Calculated properties

rev-vdW-DF2 gives Si3H8(ads) → SiH3SiH2(ads) + SiH3(ads) on the Si-terminated (110) surface of Mo3Si at a CO precoverage of 3.0 nm⁻² (1.35 nm² cell) a d(Si–Si) at the saddle point for the bond being cleaved of 3.26 Å, an abs(ν_imag) at the TS, rigid slab of 106 cm⁻¹, a Bader charge on the adsorbate in the transition state (net) of -0.35 e and a ΔE_ZPE‡ for the forward reaction of 0.01 eV.